* clean Mo(110) surface, N atom (bonded to 2 C and Hf) of intact adsorbed Hf(NMe2)4, surface coverage 0.89 nm⁻²: r2SCAN+rVV10 N-C bond length (min) 1.44 angstrom, max. N-C bond distance 1.45 angstrom, bonded N–Hf distance 2.07 angstrom, height z (z = 0 at the top heavy atom of the adsorbate-free surface) 4.7 angstrom
* dried amorphous SiO2, with strained, exposed Si and 1.4 free OH per nm², N atom (bonded to 2 C and Hf, and to Si of the surface) of intact adsorbed Hf(NEtMe)4, coverage 0.69 per nm²: r2SCAN+rVV10 (remark: one small patch, and a learned potential made the glass; the surface is metastable, as it has a lower form; at best metastable, as a reacted form is lower) N-C bond length (min) 1.49 angstrom, max. N-C bond distance 1.50 angstrom, bonded N–Hf distance 2.34 angstrom, adsorbate–surface N–Si bond length 1.88 angstrom, height z (z = 0 at the top heavy atom of the adsorbate-free surface) 0.4 angstrom